Computed values

DFT (PBE) gives B1 TiC a density of states within about 0.4 eV of the Fermi level of 0.157 states/eV per atom.
DFT (PBE) predicts that In2GaP3 (Cmc21) has a bulk modulus of 65 GPa.
DFT (PBEsol) predicts that the (11-20) face of SrMgCuSb2 (P3m1) (film thickness 4.4 Å) has a surface energy of 0.6 J/m².
DFT-LDA gives the (11-20) face of SrLi4CTe (R3m) (film thickness 6.4 Å) (remark: doubtful: the cells may differ in a second way, such as a distortion that only some of them made, so their differences needn't come from the stated change) an ionization energy of 2.7 eV.
LAK predicts that a neutral missing indium atom (v_In) (next to 4 P) in In3Ga2P3As2 (Cm) (cell size N_atoms = 30) has a net spin moment of the cell of 1 μB and a largest spin moment on one atom of 0.333 μB.
DFT (PBE) predicts that the (0001) face of alpha-Co (P63/mmc) (film thickness 15.9 Å) has a magnetic moment of 1.6 μB per atom.
optB88-vdW predicts that 3R-TaS2 has a density of states within about 0.2 eV of the Fermi level of 0.771 states/eV per atom and a mean Fermi velocity of 2.587 10⁵ m/s.
r2SCAN meta-GGA gives the (11-20) face of WC-type WN (film thickness 10.0 Å) a surface energy of 1.8 J/m².